When Cs2MgPbAsP (Pmm2) is calculated with r²SCAN, the ρ is 4.912 g/cm3, the average nearest-neighbor distance is 3.132 Å, the average distance between P and its 4 nearest neighbours is 2.802 Å and the average distance between As and its 4 nearest neighbours is 2.909 Å.
We ran HSE06 on Cd2Zn4STeSe4 (Cm) and found that its ρ is 5.237 g/cm3, its average nearest-neighbor distance is 2.482 Å, its lattice parameter a is 21.63 Å, its lattice constant b is 4.156 Å, its c-axis length is 7.195 Å and its interaxial angle β in the conventional cell is 109.4 °.